Calculated properties

Task: estimate the PBEsol+SOC result for hexagonal Co$_6$SiGe$_2$ (space group No. 189).
Answer: net spin moment 0.5 Bohr magnetons per atom